Calculated properties

[PBEsol] PtLaN (P42/mmc): formation energy = -0.95 eV atom⁻¹
[LDA] P2Te2O7 (C2/m): formation energy = -1.41 eV atom⁻¹
[LAK] Hf2Nb2CN3 (Pmmm) (remark: doubtful: it includes the strain energy of another functional's geometry): formation energy = -1.28 eV atom⁻¹
[HSE06] Zn2PtBaSi (I4mm): formation energy = -0.54 eV atom⁻¹
[rev-vdW-DF2] SnAu3 (Pmmn) (remark: doubtful: it includes the strain energy of another functional's geometry): formation energy = -0.06 eV atom⁻¹
[r2SCAN] ilmenite CdSnO3 (R-3): formation energy = -1.67 eV atom⁻¹
[TPSS] fergusonite yttrium niobate (remark: doubtful: it includes the strain energy of another functional's geometry): formation energy = -3.11 eV atom⁻¹
[rVV10] FeC2N2S2 (P-1): formation energy = 0.08 eV atom⁻¹